crystal, case, theory, remark, ΔEB(Zr 3d5/2) relative to the substrate line [eV]
"hydroxylated monoclinic ZrO2(-111), with 4.5 bridging OH per nm²", "surface Zr atom (bonded to 6 O, and to Cl of the adsorbate; 1.6 Å below the adsorbate-free surface's top heavy atom) beside the adsorbed product of the step O-H* + SiH2Cl2 → O-SiH2Cl* + HCl, coverage 0.75 per nm²", HSE06 ΔSCF on r²SCAN+rVV10 geometries, "its lab check passed, but had no case like this; the product may have lower forms; less sure for a transition metal in a compound", 0.00